Compound	Space group	Functional	Effective density of valence states at 300 K [per cm³]	Distance to the next valence band of its spin [eV]	Distance to the valence top of the other spin [eV]
trigonal CsGd(SO$_{4}$)$_{2}$	P$\bar{3}$, no. 147	DFT (r2SCAN)	2.4e+21	0.00	0.00